[r²SCAN shifted to the HSE06 gap + SOC] thallium cadmium iodide (Tl4CdI6) in P4/mnc, tetragonal: calculated excess of the optical onset over the energy gap = 0.55 eV, absorption threshold for vertical transitions at α = 10 μm⁻¹ = 3.08 eV, linear absorption coefficient (direct transitions, 589 nm) = 0.00 per μm, photovoltaic efficiency limit of a 0.5 μm film from direct optical transitions = 7.2 %
[r²SCAN+rVV10 shifted to the HSE06 gap] In5As3S3 in Pmm2, orthorhombic: calculated excess of the optical onset over the energy gap = 0.24 eV, absorption threshold for vertical transitions at α = 10 μm⁻¹ = 2.69 eV, linear absorption coefficient (direct transitions, 589 nm) = 6.0 per μm, photovoltaic efficiency limit of a 0.5 μm film from direct optical transitions = 26.3 %
[r²SCAN+rVV10 shifted to the HSE06 gap] strontium silver antimonide (SrAgSb) in P63/mmc, hexagonal: calculated excess of the optical onset over the energy gap = 0.58 eV, absorption threshold for vertical transitions at α = 10 μm⁻¹ = 1.92 eV, linear absorption coefficient (direct transitions, 589 nm) = 14 per μm, photovoltaic efficiency limit of a 0.5 μm film from direct optical transitions = 7.7 %
[r²SCAN+rVV10 shifted to the HSE06 gap] sodium uranium selenide (Na2USe4) in Cmmm, orthorhombic: calculated excess of the optical onset over the energy gap = 0.40 eV, absorption threshold for vertical transitions at α = 10 μm⁻¹ = 1.78 eV, linear absorption coefficient (direct transitions, 589 nm) = 7.8 per μm, photovoltaic efficiency limit of a 0.5 μm film from direct optical transitions = 21.3 %
[r²SCAN shifted to the HSE06 gap] titanium platinum indium antimonide (Ti2Pt2InSb) in I-42d, tetragonal: calculated excess of the optical onset over the energy gap = 0.29 eV, absorption threshold for vertical transitions at α = 10 μm⁻¹ = 1.89 eV, linear absorption coefficient (direct transitions, 589 nm) = 50 per μm, photovoltaic efficiency limit of a 0.5 μm film from direct optical transitions = 24.1 %
[r²SCAN+rVV10 shifted to the HSE06 gap] Cs4Ag2AsP in Amm2: calculated excess of the optical onset over the energy gap = 0.25 eV, absorption threshold for vertical transitions at α = 10 μm⁻¹ = 2.28 eV, linear absorption coefficient (direct transitions, 589 nm) = 3.1 per μm, photovoltaic efficiency limit of a 0.5 μm film from direct optical transitions = 23.9 %
[r²SCAN+U shifted to the HSE06 gap] Ba3Ce2O5Cl2 in I4/mmm: calculated excess of the optical onset over the energy gap = 0.99 eV, absorption threshold for vertical transitions at α = 10 μm⁻¹ = 6.07 eV, linear absorption coefficient (direct transitions, 589 nm) = 0.12 per μm, photovoltaic efficiency limit of a 0.5 μm film from direct optical transitions = 8.6 %
[r²SCAN shifted to the HSE06 gap + SOC] strontium lead sulfide (SrPb3S4) in Cmmm, orthorhombic: calculated excess of the optical onset over the energy gap = 0.23 eV, absorption threshold for vertical transitions at α = 10 μm⁻¹ = 1.71 eV, linear absorption coefficient (direct transitions, 589 nm) = 18 per μm, photovoltaic efficiency limit of a 0.5 μm film from direct optical transitions = 13.8 %
[r²SCAN+rVV10 shifted to the HSE06 gap] CsLa3CBr6 in C2/m, monoclinic: calculated excess of the optical onset over the energy gap = 0.18 eV, absorption threshold for vertical transitions at α = 10 μm⁻¹ = 1.16 eV, linear absorption coefficient (direct transitions, 589 nm) = 2.2 per μm, photovoltaic efficiency limit of a 0.5 μm film from direct optical transitions = 24.2 %
[r²SCAN shifted to the HSE06 gap] scandium plutonium sulfide (Sc3PuS6) in P21/m, monoclinic: calculated excess of the optical onset over the energy gap = 0.00 eV, absorption threshold for vertical transitions at α = 10 μm⁻¹ = 2.87 eV, linear absorption coefficient (direct transitions, 589 nm) = 4.2 per μm, photovoltaic efficiency limit of a 0.5 μm film from direct optical transitions = 32.1 %
[r²SCAN+U shifted to the HSE06 gap] magnesium nickel titanium oxide (Mg30NiTiO32) in P4/mmm, tetragonal: calculated excess of the optical onset over the energy gap = 1.35 eV, absorption threshold for vertical transitions at α = 10 μm⁻¹ = 3.60 eV, linear absorption coefficient (direct transitions, 589 nm) = 0.00 per μm, photovoltaic efficiency limit of a 0.5 μm film from direct optical transitions = 0.7 %
[r²SCAN shifted to the HSE06 gap] Na3Sc2AlSe6 in C2/m: calculated excess of the optical onset over the energy gap = 0.53 eV, absorption threshold for vertical transitions at α = 10 μm⁻¹ = 3.04 eV, linear absorption coefficient (direct transitions, 589 nm) = 0.00 per μm, photovoltaic efficiency limit of a 0.5 μm film from direct optical transitions = 6.9 %